Computed values

Within r2SCAN+rVV10, glassy 62.6ZnO-9.9Al₂O₃-19.8SiO₂-7.7SnO₂ (mol%) (remark: a learned potential made the glass) is found to have a density of 4.606 g/cm³, a Young's modulus of 109 GPa, a mean coordination of the cations of 4.37, a mean bond length of 1.904 Å and a formation energy of -2.22 eV/atom.
Within r2SCAN+rVV10, glassy Ge₂₀Te₇₄Se₆ (remark: a learned potential made the glass) is found to have a density of 5.320 g/cm³, a Young's modulus of 17.9 GPa, a mean coordination of 2.52, a mean bond length of 2.686 Å and a formation energy of 0.0562 eV/atom.
Within r2SCAN+rVV10, glassy 53.8Ta₂O₅-26.2BaO-20GeO₂ (mol%) (remark: a learned potential made the glass) is found to have a density of 6.935 g/cm³, a Young's modulus of 78.6 GPa, a mean coordination of the cations of 6.00, a mean bond length of 2.161 Å and a formation energy of -2.95 eV/atom.
glassy 40.7In₂O₃-22Al₂O₃-37.4SnO₂ (mol%) was studied in r2SCAN+rVV10 (remark: a learned potential made the glass), where its density equals 5.993 g/cm³, its Young's modulus equals 117 GPa, its mean coordination of the cations equals 5.43, its mean bond length equals 2.053 Å and its formation energy equals -2.14 eV/atom.
Within r2SCAN+rVV10, glassy 43La₂O₃-37Ga₂O₃-20Nb₂O₅ (mol%) (remark: a learned potential made the glass) is found to have a density of 5.570 g/cm³, a Young's modulus of 82.4 GPa, a mean coordination of the cations of 5.82, a mean bond length of 2.235 Å and a formation energy of -2.98 eV/atom.
Within r2SCAN+rVV10, glassy Si₀.₈₇Ca₀.₁₃O₀.₄₇₈N₀.₉₂₈ (remark: a learned potential made the glass) is found to have a density of 2.815 g/cm³, a Young's modulus of 163 GPa, a mean coordination of the cations of 4.28, a mean bond length of 1.857 Å and a formation energy of -1.71 eV/atom.
glassy 53ZnO-39SnO₂-8ZrO₂ (mol%) was studied in r2SCAN+rVV10 (remark: a learned potential made the glass), where its density equals 6.093 g/cm³, its Young's modulus equals 118 GPa, its mean coordination of the cations equals 5.13, its mean bond length equals 2.046 Å and its formation energy equals -1.86 eV/atom.
glassy 57HfO₂·43ZrO₂ was studied in r2SCAN+rVV10 (remark: a learned potential made the glass), where its density equals 7.845 g/cm³, its Young's modulus equals 153 GPa, its mean coordination of the cations equals 6.59, its mean bond length equals 2.121 Å and its formation energy equals -3.71 eV/atom.
glassy Si₀.₄₆Al₀.₃₃B₀.₂₁O₀.₇₇₇N₀.₆₃₆ was studied in r2SCAN+rVV10 (remark: a learned potential made the glass), where its density equals 2.756 g/cm³, its Young's modulus equals 155 GPa, its mean coordination of the cations equals 3.89, its mean bond length equals 1.706 Å and its formation energy equals -2.05 eV/atom.
Within r2SCAN+rVV10, glassy 87ZnO-13Al₂O₃ (mol%) (remark: a learned potential made the glass) is found to have a density of 4.886 g/cm³, a Young's modulus of 97.1 GPa, a mean coordination of the cations of 4.19, a mean bond length of 1.939 Å and a formation energy of -1.98 eV/atom.
amorphous Al–Sr–O–N (25.1 at.% Al, 21.4 at.% Sr, 42.2 at.% O and 11.2 at.% N) was studied in r2SCAN+rVV10 (remark: a learned potential made the glass), where its density equals 3.839 g/cm³, its Young's modulus equals 91.0 GPa, its mean coordination of the cations equals 5.13, its mean bond length equals 2.264 Å and its formation energy equals -2.76 eV/atom.
glassy 46La₂O₃-54SiO₂ (mol%) was studied in a learned potential, where its density equals 5.101 g/cm³, its number density equals 66.03 atoms/nm³ and its mean coordination of the cations equals 6.075.
glassy 52.9HfO₂-41.3SiO₂-5.8Al₂O₃ (mol%) was studied in r2SCAN+rVV10 (remark: a learned potential made the glass), where its density equals 5.882 g/cm³, its Young's modulus equals 108 GPa, its mean coordination of the cations equals 5.05, its mean bond length equals 1.920 Å and its formation energy equals -3.34 eV/atom.
Within r2SCAN+rVV10, amorphous In72Ga21Ge7 oxide (remark: a learned potential made the glass) is found to have a density of 6.427 g/cm³, a Young's modulus of 113 GPa, a mean coordination of the cations of 5.37, a mean bond length of 2.093 Å and a formation energy of -1.83 eV/atom.
glassy Ge₄₀Te₃₈.₄Se₂₁.₆ was studied in a learned potential, where its density equals 4.982 g/cm³, its number density equals 31.55 atoms/nm³ and its mean coordination equals 2.87.
Within r2SCAN+rVV10, amorphous Hf57La23Sr11Si9 oxide (remark: a learned potential made the glass) is found to have a density of 7.467 g/cm³, a Young's modulus of 102 GPa, a mean coordination of the cations of 6.31, a mean bond length of 2.242 Å and a formation energy of -3.65 eV/atom.
glassy Hf₀.₅₃Sc₀.₄₇O₁.₄₄₂N₀.₂₁₅ was studied in r2SCAN+rVV10 (remark: a learned potential made the glass), where its density equals 7.122 g/cm³, its Young's modulus equals 139 GPa, its mean coordination of the cations equals 6.00, its mean bond length equals 2.114 Å and its formation energy equals -3.49 eV/atom.
Within a learned potential, glassy SiO₁.₂₆₃N₀.₄₉₁ is found to have a density of 2.506 g/cm³, a number density of 75.35 atoms/nm³ and a mean coordination of the cations of 3.995.
glassy 80.2SiO₂-13.8P₂O₅-6Al₂O₃ (mol%) was studied in r2SCAN+rVV10 (remark: a learned potential made the glass), where its density equals 2.319 g/cm³, its Young's modulus equals 63.1 GPa, its mean coordination of the cations equals 4.03, its mean bond length equals 1.614 Å and its formation energy equals -2.82 eV/atom.
glassy 58.2SnO₂-19.1Ga₂O₃-12.8In₂O₃-9.9Al₂O₃ (mol%) was studied in r2SCAN+rVV10 (remark: a learned potential made the glass), where its density equals 5.970 g/cm³, its Young's modulus equals 132 GPa, its mean coordination of the cations equals 5.33, its mean bond length equals 2.020 Å and its formation energy equals -2.00 eV/atom.
Within r2SCAN+rVV10, glassy 31.3La₂O₃-21.4Al₂O₃-26HfO₂-21.4SiO₂ (mol%) (remark: a learned potential made the glass) is found to have a density of 5.641 g/cm³, a Young's modulus of 102 GPa, a mean coordination of the cations of 5.74, a mean bond length of 2.203 Å and a formation energy of -3.54 eV/atom.
glassy 25La₂O₃-46.2ZrO₂-28.7HfO₂ (mol%) was studied in r2SCAN+rVV10 (remark: a learned potential made the glass), where its density equals 6.594 g/cm³, its Young's modulus equals 114 GPa, its mean coordination of the cations equals 6.45, its mean bond length equals 2.271 Å and its formation energy equals -3.73 eV/atom.
Within r2SCAN, melt-quenched amorphous Co₇₉Zr₁₁Y₁₀ (remark: a learned potential made the glass) is found to have a density of 7.811 g/cm³, a mean bond length of 2.682 Å and a formation energy of -0.00448 eV/atom.
Within r2SCAN+rVV10, glassy Ge₂₁As₁₃Te₄₅S₂₁ (remark: a learned potential made the glass) is found to have a density of 4.735 g/cm³, a Young's modulus of 21.1 GPa, a mean coordination of 2.58, a mean bond length of 2.528 Å and a formation energy of -0.0214 eV/atom.
amorphous Al39Hf26Sr19Si16 oxide was studied in r2SCAN+rVV10 (remark: a learned potential made the glass), where its density equals 5.099 g/cm³, its Young's modulus equals 104 GPa, its mean coordination of the cations equals 5.32, its mean bond length equals 2.076 Å and its formation energy equals -3.37 eV/atom.
Within r2SCAN+rVV10, glassy Sb₅₅Ge₈S₃₇ (remark: a learned potential made the glass) is found to have a density of 4.837 g/cm³, a Young's modulus of 26.4 GPa, a mean coordination of 2.79, a mean bond length of 2.634 Å and a formation energy of -0.0634 eV/atom.
amorphous Al66Y23Si11 oxide was studied in a learned potential, where its density equals 3.465 g/cm³, its number density equals 80.50 atoms/nm³ and its mean coordination of the cations equals 4.844.
amorphous Al66Hf34 oxide was studied in r2SCAN+rVV10 (remark: a learned potential made the glass), where its density equals 5.761 g/cm³, its Young's modulus equals 154 GPa, its mean coordination of the cations equals 5.14, its mean bond length equals 1.929 Å and its formation energy equals -3.41 eV/atom.
Within r2SCAN+rVV10, amorphous Si88P12 oxide (remark: a learned potential made the glass) is found to have a density of 2.321 g/cm³, a Young's modulus of 68.8 GPa, a mean coordination of the cations of 4.01, a mean bond length of 1.611 Å and a formation energy of -2.88 eV/atom.
melt-quenched amorphous W₇₂Si₂₈ was studied in r2SCAN (remark: a learned potential made the glass), where its density equals 15.27 g/cm³, its mean coordination equals 12.5, its mean bond length equals 2.806 Å and its formation energy equals 0.157 eV/atom.
glassy Ga₃₀As₁₄Ge₈Se₄₈ was studied in r2SCAN+rVV10 (remark: a learned potential made the glass), where its density equals 4.790 g/cm³, its Young's modulus equals 37.1 GPa, its mean coordination equals 3.18, its mean bond length equals 2.460 Å and its formation energy equals -0.402 eV/atom.
Within r2SCAN+rVV10, glassy 52.6SiO₂-42.1CaO-5.3P₂O₅ (mol%) (remark: a learned potential made the glass) is found to have a density of 2.742 g/cm³, a Young's modulus of 71.2 GPa, a mean coordination of the cations of 4.90, a mean bond length of 2.005 Å and a formation energy of -3.11 eV/atom.